According to DFT-HSE06, Re on Zr's site in monoclinic ZrO2 (P21/c) (in its lowest form at each charge) (remark: the supercell may bias an open shell's anisotropy; not checked against measurements) has a ΔE^f (q = +2, EF = Ev, hydrostatic, ΔV/V0 = -1.5%) of -109 meV, a ΔE^f (q = +2, EF = Ev, hydrostatic, ΔV/V0 = +1.5%) of 74 meV, a strain-induced shift in formation energy under -2% in-plane biaxial strain on (001), q = +2, EF = E_VBM of -462 meV, a strain-induced shift in formation energy under +2% in-plane biaxial strain on (001), q = +2, EF = E_VBM of 243 meV, a strain-induced shift in formation energy for charge state q = +2 with EF at the valence band maximum, uniaxial stress along [100], ε = -1% of -92 meV and a strain-induced shift in formation energy for charge state q = +2 with EF at the valence band maximum, uniaxial stress along [100], ε = +1% of 88 meV.

At the DFT-HSE06 level, the (O_P–H_i) defect complex in gallium monophosphide (lowest-energy structure taken separately for each charge) (remark: not checked against measurements) shows a ΔE^f (q = +2, EF = Ev, hydrostatic, ΔV/V0 = -1.5%) of 80 meV, a ΔE^f (q = +2, EF = Ev, hydrostatic, ΔV/V0 = +1.5%) of -82 meV, a strain-induced change in formation energy of the defect in charge state +2 with the Fermi level at the valence band maximum, most favourable orientation, (001) biaxial strain of -2% of 149 meV, a strain-induced change in formation energy of the defect in charge state +2 with the Fermi level at the valence band maximum, most favourable orientation, (001) biaxial strain of +2% of 72 meV, a strain-induced shift in formation energy for the lowest-energy defect orientation, uniaxial stress along [110], -1% strain, q = +2, EF = E_VBM of 90 meV and a strain-induced shift in formation energy for the lowest-energy defect orientation, uniaxial stress along [110], +1% strain, q = +2, EF = E_VBM of 19 meV.

At the DFT-HSE06 level, interstitial Ag in 4H-SiC (P63mc) (in its lowest form at each charge) (remark: not checked against measurements) shows a ΔE^f (q = +1, EF = Ev, hydrostatic, ΔV/V0 = -1.5%) of 408 meV, a ΔE^f (q = +1, EF = Ev, hydrostatic, ΔV/V0 = +1.5%) of -393 meV, a strain-induced shift in formation energy under -2% in-plane biaxial strain on (001), q = +1, EF = E_VBM of 1116 meV, a strain-induced shift in formation energy under +2% in-plane biaxial strain on (001), q = +1, EF = E_VBM of -898 meV, a strain-induced shift in formation energy for charge state q = +1 with EF at the valence band maximum, uniaxial stress along [100], ε = -1% of 266 meV and a strain-induced shift in formation energy for charge state q = +1 with EF at the valence band maximum, uniaxial stress along [100], ε = +1% of -166 meV.

At the DFT-HSE06 level, B on Al's site next to C on N's site in wurtzite AlN (P63mc) (in its lowest form at each charge) (remark: not checked against measurements) shows a ΔE^f (q = -1, EF = Ev, hydrostatic, ΔV/V0 = -1.5%) of -120 meV, a ΔE^f (q = -1, EF = Ev, hydrostatic, ΔV/V0 = +1.5%) of 113 meV, a strain-induced shift in formation energy under -2% in-plane biaxial strain on (001), q = -1, EF = E_VBM of -51 meV, a strain-induced shift in formation energy under +2% in-plane biaxial strain on (001), q = -1, EF = E_VBM of -4 meV, a strain-induced shift in formation energy for the lowest-energy defect orientation, uniaxial stress along [100], -1% strain, q = -1, EF = E_VBM of -9 meV and a strain-induced shift in formation energy for the lowest-energy defect orientation, uniaxial stress along [100], +1% strain, q = -1, EF = E_VBM of -4 meV.

According to DFT-HSE06, a Ge_P center in indium monophosphide (lowest-energy structure taken separately for each charge) has a hydrostatic strain-induced shift in formation energy for charge state q = 0 at ΔV/V = -1.5% of 51 meV, a hydrostatic strain-induced shift in formation energy for charge state q = 0 at ΔV/V = +1.5% of -52 meV, a strain-induced change in formation energy of the defect in charge state 0, most favourable orientation, (001) biaxial strain of -2% of -2 meV, a strain-induced change in formation energy of the defect in charge state 0, most favourable orientation, (001) biaxial strain of +2% of -128 meV, a ΔE_form (-1% strain, uniaxial stress ∥ [110], q = 0, most stable orientation) of -24 meV and a ΔE_form (+1% strain, uniaxial stress ∥ [110], q = 0, most stable orientation) of -32 meV.

According to DFT-HSE06, a Si_i center in beta-trisilicon tetranitride (lowest-energy structure taken separately for each charge) (remark: the supercell may bias an open shell's anisotropy; not checked against measurements) has a ΔE^f (q = +1, EF = Ev, hydrostatic, ΔV/V0 = -1.5%) of 103 meV, a ΔE^f (q = +1, EF = Ev, hydrostatic, ΔV/V0 = +1.5%) of -100 meV, a strain-induced shift in formation energy under -2% in-plane biaxial strain on (001), q = +1, EF = E_VBM of 421 meV, a strain-induced shift in formation energy under +2% in-plane biaxial strain on (001), q = +1, EF = E_VBM of -364 meV, a strain-induced shift in formation energy for the lowest-energy defect orientation, uniaxial stress along [100], -1% strain, q = +1, EF = E_VBM of 59 meV and a strain-induced shift in formation energy for the lowest-energy defect orientation, uniaxial stress along [100], +1% strain, q = +1, EF = E_VBM of -54 meV.

At the DFT-HSE06 level, an O_Ge center in germanium (lowest-energy structure taken separately for each charge) shows a ΔE^f (q = -1, EF = Ev, hydrostatic, ΔV/V0 = -1.5%) of -84 meV, a ΔE^f (q = -1, EF = Ev, hydrostatic, ΔV/V0 = +1.5%) of 70 meV, a strain-induced change in formation energy of the defect in charge state -1 with the Fermi level at the valence band maximum, most favourable orientation, (001) biaxial strain of -2% of -580 meV, a strain-induced change in formation energy of the defect in charge state -1 with the Fermi level at the valence band maximum, most favourable orientation, (001) biaxial strain of +2% of -217 meV, a strain-induced shift in formation energy for the lowest-energy defect orientation, uniaxial stress along [110], -1% strain, q = -1, EF = E_VBM of -212 meV and a strain-induced shift in formation energy for the lowest-energy defect orientation, uniaxial stress along [110], +1% strain, q = -1, EF = E_VBM of -52 meV.

According to DFT-HSE06, a P_Al center in α-aluminum(III) oxide (#167) (lowest-energy structure taken separately for each charge) (remark: the supercell may bias an open shell's anisotropy; not checked against measurements) has a ΔE^f (q = -1, EF = Ev, hydrostatic, ΔV/V0 = -1.5%) of 250 meV, a ΔE^f (q = -1, EF = Ev, hydrostatic, ΔV/V0 = +1.5%) of -248 meV, a strain-induced shift in formation energy under -2% in-plane biaxial strain on (001), q = -1, EF = E_VBM of 542 meV and a strain-induced shift in formation energy under +2% in-plane biaxial strain on (001), q = -1, EF = E_VBM of -767 meV.

According to DFT-HSE06, the (Va_O–H_i) defect complex in hafnon (hafnium(IV) silicate) (lowest-energy structure taken separately for each charge) (remark: not checked against measurements) has a ΔE^f (q = -3, EF = Ev, hydrostatic, ΔV/V0 = -1.5%) of 96 meV, a ΔE^f (q = -3, EF = Ev, hydrostatic, ΔV/V0 = +1.5%) of -133 meV, a strain-induced shift in formation energy under -2% in-plane biaxial strain on (001), q = -3, EF = E_VBM of -36 meV, a strain-induced shift in formation energy under +2% in-plane biaxial strain on (001), q = -3, EF = E_VBM of -169 meV, a strain-induced shift in formation energy for the lowest-energy defect orientation, uniaxial stress along [100], -1% strain, q = -3, EF = E_VBM of -38 meV and a strain-induced shift in formation energy for the lowest-energy defect orientation, uniaxial stress along [100], +1% strain, q = -3, EF = E_VBM of -59 meV.

At the DFT-PBEsol level, Pt on Ta's site in θ-TaN (P-6m2) (remark: a doubtful electronic state; not checked against measurements) shows a ΔE^f (hydrostatic, ΔV/V0 = -1.5%) of 63 meV, a ΔE^f (hydrostatic, ΔV/V0 = +1.5%) of -66 meV, an E_f(ε) − E_f(0) for biaxial strain ε = -2% in the (001) plane of 193 meV, an E_f(ε) − E_f(0) for biaxial strain ε = +2% in the (001) plane of -268 meV, a formation energy change ΔE_form (uniaxial stress ∥ [100], -1% strain) of 42 meV and a formation energy change ΔE_form (uniaxial stress ∥ [100], +1% strain) of -39 meV.

At the DFT-HSE06 level, the (Li_Mg–Va_Mg) defect complex in magnesium monoxide (lowest-energy structure taken separately for each charge) (remark: the supercell may bias an open shell's anisotropy; not checked against measurements) shows a ΔE^f (q = -1, EF = Ev, hydrostatic, ΔV/V0 = -1.5%) of 32 meV, a ΔE^f (q = -1, EF = Ev, hydrostatic, ΔV/V0 = +1.5%) of -43 meV, a strain-induced change in formation energy of the defect in charge state -1 with the Fermi level at the valence band maximum, most favourable orientation, (001) biaxial strain of -2% of -59 meV, a strain-induced shift in formation energy for the lowest-energy defect orientation, uniaxial stress along [110], -1% strain, q = -1, EF = E_VBM of -39 meV and a strain-induced shift in formation energy for the lowest-energy defect orientation, uniaxial stress along [110], +1% strain, q = -1, EF = E_VBM of -84 meV.

At the DFT-HSE06 level, Zr on Sc's site in cubic Sc2O3 (Ia-3) (in its lowest form at each charge) (remark: not checked against measurements) shows a ΔE^f (q = +1, EF = Ev, hydrostatic, ΔV/V0 = -1.5%) of 31 meV, a ΔE^f (q = +1, EF = Ev, hydrostatic, ΔV/V0 = +1.5%) of -28 meV, a strain-induced change in formation energy of the defect in charge state +1 with the Fermi level at the valence band maximum, most favourable orientation, (001) biaxial strain of -2% of 110 meV, a strain-induced change in formation energy of the defect in charge state +1 with the Fermi level at the valence band maximum, most favourable orientation, (001) biaxial strain of +2% of 43 meV, a strain-induced shift in formation energy for the lowest-energy defect orientation, uniaxial stress along [110], -1% strain, q = +1, EF = E_VBM of 22 meV and a strain-induced shift in formation energy for the lowest-energy defect orientation, uniaxial stress along [110], +1% strain, q = +1, EF = E_VBM of 8 meV.